DFT results

We ran r2SCAN+rVV10 on ordered MoS1.5Se0.5 (P21/m) (under uniaxial strain of +1% in the [010] direction) and found that its calculated smallest direct gap is 1.450 eV.